Calculated properties

single gas-phase pair of neutral As and Pb atoms, lowest state found, impact parameter b = 0, vs. Ecm | scalar-relativistic CCSD(T) (remark: not checked against measurements) | minimum internuclear distance at a collision energy of 300 eV 0.944 Å
single gas-phase pair of neutral Ru and Ba atoms, lowest state found, impact parameter b = 0, vs. Ecm | scalar-relativistic r2SCAN (remark: not checked against measurements) | minimum internuclear distance at a collision energy of 1000 eV 0.717 Å | minimum internuclear distance at a collision energy of 3000 eV 0.519 Å
single gas-phase pair of neutral Sb and Os atoms, lowest state found, impact parameter b = 0, vs. Ecm | scalar-relativistic LDA (remark: not checked against measurements) | minimum internuclear distance at a collision energy of 300 eV 0.999 Å | minimum internuclear distance at a collision energy of 1000 eV 0.751 Å | minimum internuclear distance at a collision energy of 3000 eV 0.554 Å
single gas-phase pair of neutral F and Ge atoms, lowest state found, impact parameter b = 0, vs. Ecm | scalar-relativistic LDA (remark: not checked against measurements) | minimum internuclear distance at a collision energy of 1000 eV 0.4128 Å | minimum internuclear distance at a collision energy of 3000 eV 0.2691 Å
an isolated pair of neutral Be and Pb atoms, lowest electronic state found, head-on collision, by centre-of-mass energy | scalar-relativistic ωB97M-V (remark: not checked against measurements; lacks spin-orbit coupling, which matters here) | minimum internuclear distance at a collision energy of 1 eV 1.843 Å | minimum internuclear distance at a collision energy of 3 eV 1.685 Å | minimum internuclear distance at a collision energy of 10 eV 1.426 Å | minimum internuclear distance at a collision energy of 30 eV 1.140 Å | minimum internuclear distance at a collision energy of 100 eV 0.850 Å
single gas-phase pair of neutral Pd and Hf atoms, lowest state found, impact parameter b = 0, vs. Ecm | scalar-relativistic MP2 (remark: not checked against measurements; lacks spin-orbit coupling, which matters here; less sure, as one determinant describes the pair poorly) | minimum internuclear distance at a collision energy of 100 eV 1.158 Å
single gas-phase pair of neutral B and La atoms, lowest state found, impact parameter b = 0, vs. Ecm | scalar-relativistic r2SCAN (remark: not checked against measurements; r2SCAN's free La atom has a configuration that isn't the lowest in CCSD(T)) | minimum internuclear distance at a collision energy of 1 eV 1.582 Å | minimum internuclear distance at a collision energy of 3 eV 1.499 Å | minimum internuclear distance at a collision energy of 10 eV 1.327 Å | minimum internuclear distance at a collision energy of 30 eV 1.122 Å | minimum internuclear distance at a collision energy of 100 eV 0.864 Å
single gas-phase pair of neutral Al and Pb atoms, lowest state found, impact parameter b = 0, vs. Ecm | scalar-relativistic PBE0 (remark: not checked against measurements) | minimum internuclear distance at a collision energy of 300 eV 0.826 Å | minimum internuclear distance at a collision energy of 1000 eV 0.579 Å | minimum internuclear distance at a collision energy of 3000 eV 0.4019 Å
single gas-phase pair of neutral V and Ge atoms, lowest state found, impact parameter b = 0, vs. Ecm | scalar-relativistic CCSD(T) (remark: not checked against measurements) | minimum internuclear distance at a collision energy of 3000 eV 0.374 Å
an isolated pair of neutral Kr and Cs atoms, lowest electronic state found, head-on collision, by centre-of-mass energy | scalar-relativistic Hartree-Fock (remark: not checked against measurements) | minimum internuclear distance at a collision energy of 1000 eV 0.700 Å | minimum internuclear distance at a collision energy of 3000 eV 0.4899 Å
single gas-phase pair of neutral Y and Te atoms, lowest state found, impact parameter b = 0, vs. Ecm | scalar-relativistic Hartree-Fock (remark: not checked against measurements) | minimum internuclear distance at a collision energy of 1000 eV 0.704 Å | minimum internuclear distance at a collision energy of 3000 eV 0.4963 Å
single gas-phase pair of neutral Na and Mn atoms, lowest state found, impact parameter b = 0, vs. Ecm | scalar-relativistic Hartree-Fock (remark: not checked against measurements) | minimum internuclear distance at a collision energy of 1 eV 2.428 Å | minimum internuclear distance at a collision energy of 3 eV 1.992 Å | minimum internuclear distance at a collision energy of 10 eV 1.495 Å | minimum internuclear distance at a collision energy of 30 eV 1.177 Å | minimum internuclear distance at a collision energy of 100 eV 0.878 Å | minimum internuclear distance at a collision energy of 300 eV 0.615 Å